Computed values

1. Al2B4N5As in P3m1, trigonal: DFT (LDA) electronic density of states near the Fermi level (within about 0.4 eV) 0.152 states/eV per atom
2. ZrTiSi4 in C2/m, monoclinic: DFT (LDA) electronic density of states near the Fermi level (within about 0.4 eV) 0.314 states/eV per atom
3. HfWO4 in Pc, monoclinic, (001) in-plane biaxial strain of +1%: DFT-PBE electronic density of states near the Fermi level (within about 0.4 eV) 0.367 states/eV per atom, elastic strain energy 2.129 meV/atom, average in-plane stress (tensile positive) 3.177 GPa
4. TaNbB2 in Pm, monoclinic: DFT-PBEsol electronic density of states near the Fermi level (within about 0.4 eV) 0.218 states/eV per atom
5. Fe3Co5B4 in Amm2, orthorhombic, +3% [010] uniaxial strain: DFT-PBE electronic density of states near the Fermi level (within about 0.4 eV) 0.886 states/eV per atom, degree of spin polarisation around EF -39.92 %, maximum local spin moment 2.135 μB, elastic strain energy 5.015 meV/atom, uniaxial tensile stress (negative in compression) 6.709 GPa
6. In4Al2N3As3 in Pmm2, orthorhombic: PBE+D3 electronic density of states near the Fermi level (within about 0.4 eV) 0.181 states/eV per atom
7. HfSn3Te8 in R-3m: DFT-PBEsol electronic density of states near the Fermi level (within about 0.4 eV) 0.650 states/eV per atom
8. W2NbCN2 in Cm, monoclinic, Cm configuration, 56% heteroatomic pairs: DFT-PBE electronic density of states near the Fermi level (within about 0.4 eV) 0.385 states/eV per atom, energy relative to the ordered Pm structure 1.676 meV/atom
9. LuMn4Al8 in I4/mmm, tetragonal: DFT-PBEsol electronic density of states near the Fermi level (within about 0.4 eV) 0.667 states/eV per atom
10. TaW2ReSe8 in Pmm2, orthorhombic, +0.8% [001] uniaxial strain: PBE+D3(BJ) electronic density of states near the Fermi level (within about 0.4 eV) 0.380 states/eV per atom, degree of spin polarisation around EF 2.49 %, elastic strain energy 0.652 meV/atom, uniaxial tensile stress (negative in compression) 1.217 GPa
11. CaHfPd10 in P6/mmm, hexagonal: WC electronic density of states near the Fermi level (within about 0.4 eV) 0.751 states/eV per atom
12. MnZn3 in P4/mmm, tetragonal, (001) in-plane biaxial strain of +1.6%: DFT-PBE electronic density of states near the Fermi level (within about 0.4 eV) 0.421 states/eV per atom, maximum local spin moment 2.881 μB, elastic strain energy 2.218 meV/atom, average in-plane stress (tensile positive) 1.732 GPa; vs experimental value: unstrained MnZn3 (α): ordered moment = 2.5 μB (for Mn, neutron diffraction)
13. Co6ZrSiGe5 in P6mm, hexagonal, (0001) in-plane biaxial strain of -3%: DFT (LDA) (remark: doubtful: the average over energy may be far from the value at the Fermi level itself, and can even change the other way) electronic density of states near the Fermi level (within about 0.4 eV) 0.702 states/eV per atom
14. CaCdIn10 in P6/mmm: DFT-PBEsol electronic density of states near the Fermi level (within about 0.4 eV) 0.509 states/eV per atom
15. TaWAl10 in P312, trigonal: DFT (LDA) (remark: doubtful) electronic density of states near the Fermi level (within about 0.4 eV) 0.292 states/eV per atom
16. L12 MnPt3 in Pm-3m, cubic, alternating spin-up and spin-down (110) planes: DFT-PBEsol electronic density of states near the Fermi level (within about 0.4 eV) 0.841 states/eV per atom, maximum local spin moment 3.545 μB, ΔE vs. FM start 14.51 meV per Mn atom; vs experimental value: MnPt3 (Pm-3m): ordered moment = 3.6 μB (for Mn)